With r2SCAN+rVV10//rev-vdW-DF2, we obtain for the reaction H2* + F* → HF* + H* on Si-terminated MnP-type RhSi(011) (axes b < a < c) (remark: not checked against measurements) an energy change of the surface reaction, each species adsorbed on its own of 1.07 eV. Calculations on a Ga atom (neighbours O at 1.81, 1.86 and 1.87 Å; nearest metal Ga at 2.69 Å; 1.21 Å from the defect) at an O vacancy (charge +1; the missing O was bonded to 3 Ga; nearest metals Ga at 1.2 Å, Ga at 1.8 Å, Ga at 3.3 Å, Ga at 3.6 Å and Ga at 3.6 Å) in amorphous In-Ga oxide (In:Ga = 1:5) with r²SCAN (remark: not checked against measurements; a learned potential made the glass; this method's Ga and In couplings were 30 to 70% too small in two measured radicals; the isotropic part lacks core polarization; this form is never the stable one in HSE06) yield an A$_{iso}$(⁶⁹Ga) of 1176 MHz, a ⁶⁹Ga hyperfine tensor eigenvalue closest to zero of 1130 MHz, a principal value of A(⁶⁹Ga) with the second-largest magnitude of 1137 MHz and a largest-magnitude principal value of the ⁶⁹Ga hyperfine tensor of 1261 MHz. Calculations on N_O in amorphous In-Ga oxide (In:Ga = 1:2) (O site, first coordination shell in the undefected structure: 2 Ga (1.81, 1.86 Å) + 1 In (2.06 Å)) with HISS (remark: a learned potential made the glass; not checked against measurements, and a related check on crystals missed; one site in one model) yield a reaction energy for filling the oxygen vacancy with ½N$_2$ (charge state 0 → -1, Fermi level at the CBM, negative if favorable) of -0.13 eV and a reaction energy for filling the oxygen vacancy with ½N$_2$ (charge state +2 → -1, Fermi level at the CBM, negative if favorable) of -2.00 eV. With PBEsol, we obtain for Mg and Hf co-doped wurtzite Al$_{0.75}$Sc$_{0.25}$N (2.08% and 2.08% of cation sites, respectively) (cell and ions relaxed to zero stress, single Al$_{34}$Sc$_{12}$HfMgN$_{48}$ SQS cell) (remark: not checked against measurements) a lattice constant a of 3.241 Å and a unit-cell dimension along the c axis of 5.000 Å.